DFT results

* Heusler GeNi2Zn: r²SCAN signed spin polarisation of the current (majority +, minority −) 0.0 %, lowest plasma frequency ωp along any direction 6.94 eV, maximum plasma frequency over all directions 6.94 eV, ρλ product 7.2 10⁻¹⁶ Ω m², resistivity–mean free path product along the most favorable axis 7.2 10⁻¹⁶ Ω m², resistivity–mean free path product along the least favorable axis 7.2 10⁻¹⁶ Ω m²
* Sb2SiV4 (I4/mcm): r2SCAN+rVV10 signed spin polarisation of the current (majority +, minority −) 0.0 %, root mean square Fermi velocity 1.90 10⁵ m/s, lowest plasma frequency ωp along any direction 1.61 eV, ρλ product 28.1 10⁻¹⁶ Ω m², resistivity–mean free path product along the most favorable axis 17.7 10⁻¹⁶ Ω m², resistivity–mean free path product along the least favorable axis 39.7 10⁻¹⁶ Ω m²
* Ni4P11 (Cm): r²SCAN signed spin polarisation of the current (majority +, minority −) 0.0 %, lowest plasma frequency ωp along any direction 1.90 eV, maximum plasma frequency over all directions 2.30 eV, ρλ product 31.8 10⁻¹⁶ Ω m², resistivity–mean free path product along the most favorable axis 28.3 10⁻¹⁶ Ω m², resistivity–mean free path product along the least favorable axis 41.3 10⁻¹⁶ Ω m²
* BeFe2Si (I4/mmm): r²SCAN signed spin polarisation of the current (majority +, minority −) 0.0 %, lowest plasma frequency ωp along any direction 5.00 eV, maximum plasma frequency over all directions 6.54 eV, ρλ product 7.6 10⁻¹⁶ Ω m², resistivity–mean free path product along the most favorable axis 5.3 10⁻¹⁶ Ω m², resistivity–mean free path product along the least favorable axis 9.7 10⁻¹⁶ Ω m²
* Zr3O (P6322): r2SCAN+rVV10 signed spin polarisation of the current (majority +, minority −) 0.0 %, root mean square Fermi velocity 2.32 10⁵ m/s, lowest plasma frequency ωp along any direction 1.87 eV, ρλ product 21.4 10⁻¹⁶ Ω m², resistivity–mean free path product along the most favorable axis 11.7 10⁻¹⁶ Ω m², resistivity–mean free path product along the least favorable axis 36.5 10⁻¹⁶ Ω m²
* Li2MgGa (F-43m): r²SCAN signed spin polarisation of the current (majority +, minority −) 0.0 %, lowest plasma frequency ωp along any direction 6.49 eV, maximum plasma frequency over all directions 6.49 eV, ρλ product 11.9 10⁻¹⁶ Ω m², resistivity–mean free path product along the most favorable axis 11.9 10⁻¹⁶ Ω m², resistivity–mean free path product along the least favorable axis 11.9 10⁻¹⁶ Ω m²
* ILa2Ni2 (P-6m2): r2SCAN+rVV10 signed spin polarisation of the current (majority +, minority −) 0.0 %
* Hf2I2P (R-3m): r²SCAN signed spin polarisation of the current (majority +, minority −) 0.0 %, lowest plasma frequency ωp along any direction 0.84 eV, maximum plasma frequency over all directions 4.44 eV, ρλ product 28.3 10⁻¹⁶ Ω m², resistivity–mean free path product along the most favorable axis 19.2 10⁻¹⁶ Ω m², resistivity–mean free path product along the least favorable axis 529.4 10⁻¹⁶ Ω m²
* HfRhGe (Pnma): r²SCAN signed spin polarisation of the current (majority +, minority −) 0.0 %, lowest plasma frequency ωp along any direction 2.65 eV, maximum plasma frequency over all directions 3.36 eV, ρλ product 16.9 10⁻¹⁶ Ω m², resistivity–mean free path product along the most favorable axis 14.2 10⁻¹⁶ Ω m², resistivity–mean free path product along the least favorable axis 22.2 10⁻¹⁶ Ω m²
* IrLuSi (Pnma): r²SCAN signed spin polarisation of the current (majority +, minority −) 0.0 %, lowest plasma frequency ωp along any direction 1.95 eV, maximum plasma frequency over all directions 2.85 eV, ρλ product 31.6 10⁻¹⁶ Ω m², resistivity–mean free path product along the most favorable axis 24.7 10⁻¹⁶ Ω m², resistivity–mean free path product along the least favorable axis 44.9 10⁻¹⁶ Ω m²
* GeN2SnSr3 (P2_1/m): r2SCAN+rVV10 signed spin polarisation of the current (majority +, minority −) 0.0 %, root mean square Fermi velocity 4.89 10⁵ m/s, lowest plasma frequency ωp along any direction 0.50 eV, ρλ product 50.0 10⁻¹⁶ Ω m², resistivity–mean free path product along the most favorable axis 17.6 10⁻¹⁶ Ω m², resistivity–mean free path product along the least favorable axis 975.7 10⁻¹⁶ Ω m²
* In3Sr (Pm-3m): r²SCAN signed spin polarisation of the current (majority +, minority −) 0.0 %
* CaH2Pd (P4/mmm): r2SCAN+rVV10 signed spin polarisation of the current (majority +, minority −) 0.0 %, root mean square Fermi velocity 8.05 10⁵ m/s, lowest plasma frequency ωp along any direction 4.77 eV, ρλ product 12.1 10⁻¹⁶ Ω m², resistivity–mean free path product along the most favorable axis 10.7 10⁻¹⁶ Ω m², resistivity–mean free path product along the least favorable axis 16.3 10⁻¹⁶ Ω m²
* As2RuY3 (P-3m1): r²SCAN signed spin polarisation of the current (majority +, minority −) 0.0 %, lowest plasma frequency ωp along any direction 1.46 eV, maximum plasma frequency over all directions 2.12 eV, ρλ product 50.0 10⁻¹⁶ Ω m², resistivity–mean free path product along the most favorable axis 40.1 10⁻¹⁶ Ω m², resistivity–mean free path product along the least favorable axis 97.9 10⁻¹⁶ Ω m²
* monoclinic niobium ditelluride (C2/m): r2SCAN+rVV10 signed spin polarisation of the current (majority +, minority −) 0.0 %, root mean square Fermi velocity 3.54 10⁵ m/s, lowest plasma frequency ωp along any direction 1.20 eV, ρλ product 42.9 10⁻¹⁶ Ω m², resistivity–mean free path product along the most favorable axis 21.9 10⁻¹⁶ Ω m², resistivity–mean free path product along the least favorable axis 104.2 10⁻¹⁶ Ω m²
* WFeP (Pnma): r²SCAN signed spin polarisation of the current (majority +, minority −) 0.0 %, lowest plasma frequency ωp along any direction 1.64 eV, maximum plasma frequency over all directions 2.13 eV, ρλ product 26.3 10⁻¹⁶ Ω m², resistivity–mean free path product along the most favorable axis 18.8 10⁻¹⁶ Ω m², resistivity–mean free path product along the least favorable axis 36.1 10⁻¹⁶ Ω m²